Simulation summary

According to r2SCAN, GaAs (space group F-43m) doped with 6.9×10²⁰ cm⁻³ Cd occupying 3.12% of the Ga sublattice (periodic charge-neutral doping, pristine r2SCAN lattice constants, SOC not included) (remark: not checked against measurements) has a Fermi level position below the VBM in a rigid-band model of the undoped host with the same number of holes of 0.225 eV and a Fermi-level DOS of the undoped crystal in the rigid-band approximation (RBA) at the same hole density p of 4.7e+21 per eV per cm³.